First-principles data

rhombohedral lithium indium telluride in R-3m; PBEsol; compression modulus: 34 GPa
Hf3TeSe8 in R-3m; rVV10; compression modulus: 33 GPa
PdPtAuCu2 in Cm; EAM (force field); compression modulus: 173 GPa
tetragonal LaScP₂ in P4/mmm; PBEsol; compression modulus: 82 GPa
monoclinic Ta₂CrTiMn₂ in C2/m; PET-OMat-S (machine-learned potential); compression modulus: 211 GPa
monoclinic NaInS₂ in C2; PBEsol; compression modulus: 36 GPa
tetragonal InGa₂P₂As in I-4m2; GFN1-xTB (tight binding); compression modulus: 70 GPa
cubic SnRuGe in F-43m; PET-OMat-S (machine-learned potential); compression modulus: 113 GPa
MgAuCuGa in F-43m; PBEsol; compression modulus: 106 GPa
trigonal Sn₃Hg₂PbS₆ in P-31m; HSE06; compression modulus: 38 GPa
LiCuHgSiS4 in I-4; PET-MAD-S 1.6 (machine-learned potential); compression modulus: 57 GPa
Ba2TiSnS6 in Fm-3m; MACE-MPA-0 (machine-learned potential); compression modulus: 66 GPa
orthorhombic BeZr in Cmcm; PBEsol; compression modulus: 107 GPa
orthorhombic Y₂ScInN₄ in Cmmm; PBEsol; compression modulus: 177 GPa
VHf2MoC4 in Pmmm; PBEsol; compression modulus: 282 GPa
B11 TiAu in P4/nmm; r2SCAN; compression modulus: 156 GPa
orthorhombic ordered AlP₀.₈As₀.₂ in Imm2; GFN1-xTB (tight binding); compression modulus: 69 GPa
TiV5C4N2 in C2; PET-OMAD-S (machine-learned potential); compression modulus: 274 GPa
PtBr3I in C2/m; r2SCAN+D3(BJ); compression modulus: 26 GPa
trigonal Ba₂SrCd₂ in P-3m1; HSE06; compression modulus: 14 GPa
TaZnAl2 in I-4m2; PET-OMat-S (machine-learned potential); compression modulus: 121 GPa
tetragonal MoCuPt in I4mm; PBEsol; compression modulus: 246 GPa
orthorhombic MgScPt in Cmcm; PBEsol; compression modulus: 106 GPa
Zr2TeSe in Imma; rVV10; compression modulus: 46 GPa
tetragonal CoPtSi₄ in P4/mmm; PBEsol; compression modulus: 176 GPa
orthorhombic CoIrGe₂ in Pmn2₁; PBEsol; compression modulus: 170 GPa
tetragonal Ta₄WRe in P4/mmm; HSE06; compression modulus: 253 GPa
TiNbMg in Imm2; PBEsol; compression modulus: 100 GPa
rhombohedral In₂Ga₂Se₃Te in R3m; SevenNet-l3i5+D3(BJ) (machine-learned potential); compression modulus: 27 GPa
rhombohedral LiRuCl₆ in R-3; PBEsol (remark: not the ground state); compression modulus: 17 GPa
trigonal K₂AlF₆ in P-3m1; WC; compression modulus: 32 GPa
half-Heusler TiIrAs; PBEsol; compression modulus: 187 GPa